Calculations on the (10-10) facet of scandium carbide Sc2C (P-3m1, No. 164) (slab thickness = 5.7 Å) with DFT (LDA) yield a WF of 1.97 eV.

With DFT-HSE06, we obtain for the (110) facet of intermetallic Ir4CuAl5 (P4/mmm, No. 123) (slab thickness = 4.2 Å) a WF of 5.01 eV.

With DFT-PBEsol, we obtain for the (100) facet of barium rhodium palladium antimonide BaRhPdSb2 (P4/nmm, No. 129) (slab thickness = 9.4 Å) a WF of 3.87 eV.

Calculations on a (110) film of ZrAuGa (about 13 Å thick, with Al for the outermost Ga) with DFT-PBEsol yield a WF of 4.01 eV.